## NiPdTe$_{6}$ (R$\bar{3}$, No. 148)
r2SCAN+rVV10 results
Drude plasma energy ħΩ_p: 4.18 eV
Fermi-surface rms average of v$_{F}$: 6.36 ×10⁵ m/s
ρ·λ: 19.0 ×10⁻¹⁶ Ω m²
smallest intraband plasma frequency: 3.75 eV
largest intraband plasma frequency: 4.93 eV
ρλ product along the best axis: 14.6 ×10⁻¹⁶ Ω m²

## Sc2ZrB6 (P6/mmm)
DFT-r2SCAN results
Drude plasma energy ħΩ_p: 4.89 eV
Fermi-surface rms average of v$_{F}$: 6.07 ×10⁵ m/s
ρ·λ: 13.0 ×10⁻¹⁶ Ω m²
smallest intraband plasma frequency: 4.16 eV
largest intraband plasma frequency: 5.21 eV
ρλ product along the best axis: 11.2 ×10⁻¹⁶ Ω m²

## ThRh$_{2}$ (P6$_{3}$/mmc, No. 194)
DFT-r2SCAN results
Drude plasma energy ħΩ_p: 2.49 eV
Fermi-surface rms average of v$_{F}$: 4.36 ×10⁵ m/s
ρ·λ: 40.1 ×10⁻¹⁶ Ω m²
smallest intraband plasma frequency: 1.92 eV
largest intraband plasma frequency: 2.74 eV
ρλ product along the best axis: 36.0 ×10⁻¹⁶ Ω m²

## K$_{3}$MgBr$_{6}$ (Cmc2$_{1}$, No. 36)
r2SCAN+rVV10 results
Drude plasma energy ħΩ_p: 2.06 eV
Fermi-surface rms average of v$_{F}$: 9.91 ×10⁵ m/s
ρ·λ: 114 ×10⁻¹⁶ Ω m²
smallest intraband plasma frequency: 0.00 eV
largest intraband plasma frequency: 3.57 eV
ρλ product along the best axis: 38.0 ×10⁻¹⁶ Ω m²

## TiNi12Al3 (P4/mmm)
DFT-r2SCAN results
Drude plasma energy ħΩ_p: 2.88 eV
Fermi-surface rms average of v$_{F}$: 2.46 ×10⁵ m/s
ρ·λ: 18.2 ×10⁻¹⁶ Ω m²
smallest intraband plasma frequency: 2.29 eV
largest intraband plasma frequency: 3.14 eV
ρλ product along the best axis: 15.5 ×10⁻¹⁶ Ω m²

## CuAl$_{2}$CrTi$_{2}$S$_{8}$ (Cm, No. 8)
DFT-r2SCAN results
Drude plasma energy ħΩ_p: 0.23 eV
Fermi-surface rms average of v$_{F}$: 0.99 ×10⁵ m/s
ρ·λ: 997 ×10⁻¹⁶ Ω m²
smallest intraband plasma frequency: 0.20 eV
largest intraband plasma frequency: 0.26 eV
ρλ product along the best axis: 806 ×10⁻¹⁶ Ω m²

## V$_{2}$W$_{4}$Al$_{3}$C$_{3}$ (C2/c, No. 15)
DFT-r2SCAN results
Drude plasma energy ħΩ_p: 3.95 eV
Fermi-surface rms average of v$_{F}$: 3.36 ×10⁵ m/s
ρ·λ: 12.1 ×10⁻¹⁶ Ω m²
smallest intraband plasma frequency: 2.63 eV
largest intraband plasma frequency: 4.47 eV
ρλ product along the best axis: 9.79 ×10⁻¹⁶ Ω m²

## Zr$_{3}$Rh$_{4}$Cu (Pmmm, No. 47)
DFT-r2SCAN results
Drude plasma energy ħΩ_p: 4.10 eV
Fermi-surface rms average of v$_{F}$: 5.58 ×10⁵ m/s
ρ·λ: 17.1 ×10⁻¹⁶ Ω m²
smallest intraband plasma frequency: 3.46 eV
largest intraband plasma frequency: 5.00 eV
ρλ product along the best axis: 11.1 ×10⁻¹⁶ Ω m²

## Ni$_{3}$B (trinickel boride) (I$\bar{4}$, No. 82)
DFT-r2SCAN results
Drude plasma energy ħΩ_p: 2.93 eV
Fermi-surface rms average of v$_{F}$: 2.14 ×10⁵ m/s
ρ·λ: 13.0 ×10⁻¹⁶ Ω m²
smallest intraband plasma frequency: 2.36 eV
largest intraband plasma frequency: 3.83 eV
ρλ product along the best axis: 8.36 ×10⁻¹⁶ Ω m²

## Ti$_{2}$TaPd$_{3}$ (Cmmm, No. 65)
DFT-r2SCAN results
Drude plasma energy ħΩ_p: 4.44 eV
Fermi-surface rms average of v$_{F}$: 3.79 ×10⁵ m/s
ρ·λ: 10.5 ×10⁻¹⁶ Ω m²
smallest intraband plasma frequency: 3.58 eV
largest intraband plasma frequency: 5.58 eV
ρλ product along the best axis: 7.38 ×10⁻¹⁶ Ω m²

## LaRh$_{6}$Ga$_{12}$ (R$\bar{3}$m, No. 166)
DFT-r2SCAN results
Drude plasma energy ħΩ_p: 3.07 eV
Fermi-surface rms average of v$_{F}$: 4.89 ×10⁵ m/s
ρ·λ: 27.1 ×10⁻¹⁶ Ω m²
smallest intraband plasma frequency: 2.71 eV
largest intraband plasma frequency: 3.23 eV
ρλ product along the best axis: 25.3 ×10⁻¹⁶ Ω m²

## LaNi$_{3}$GaB (P6/mmm, No. 191)
DFT-r2SCAN results
Drude plasma energy ħΩ_p: 4.05 eV
Fermi-surface rms average of v$_{F}$: 3.85 ×10⁵ m/s
ρ·λ: 12.3 ×10⁻¹⁶ Ω m²
smallest intraband plasma frequency: 3.08 eV
largest intraband plasma frequency: 4.46 eV
ρλ product along the best axis: 10.1 ×10⁻¹⁶ Ω m²

## ScPtAl$_{4}$Ge$_{2}$ (R$\bar{3}$m, No. 166)
DFT-r2SCAN results
Drude plasma energy ħΩ_p: 3.90 eV
Fermi-surface rms average of v$_{F}$: 7.20 ×10⁵ m/s
ρ·λ: 25.3 ×10⁻¹⁶ Ω m²
smallest intraband plasma frequency: 2.70 eV
largest intraband plasma frequency: 4.38 eV
ρλ product along the best axis: 19.3 ×10⁻¹⁶ Ω m²

## EuMn$_{2}$GeN (Cmcm, No. 63)
DFT-r2SCAN results
Drude plasma energy ħΩ_p: 1.53 eV
Fermi-surface rms average of v$_{F}$: 1.63 ×10⁵ m/s
ρ·λ: 43.1 ×10⁻¹⁶ Ω m²
smallest intraband plasma frequency: 0.69 eV
largest intraband plasma frequency: 2.35 eV
ρλ product along the best axis: 21.2 ×10⁻¹⁶ Ω m²

## Sc$_{5}$Ru$_{4}$Sn (P4/mmm, No. 123)
DFT-r2SCAN results
Drude plasma energy ħΩ_p: 5.03 eV
Fermi-surface rms average of v$_{F}$: 6.06 ×10⁵ m/s
ρ·λ: 12.5 ×10⁻¹⁶ Ω m²
smallest intraband plasma frequency: 2.75 eV
largest intraband plasma frequency: 5.85 eV
ρλ product along the best axis: 9.54 ×10⁻¹⁶ Ω m²

## La2Pd3GaSn4 (P-4m2)
DFT-r2SCAN results
Drude plasma energy ħΩ_p: 4.28 eV
Fermi-surface rms average of v$_{F}$: 6.63 ×10⁵ m/s
ρ·λ: 18.5 ×10⁻¹⁶ Ω m²
smallest intraband plasma frequency: 2.60 eV
largest intraband plasma frequency: 4.91 eV
ρλ product along the best axis: 14.3 ×10⁻¹⁶ Ω m²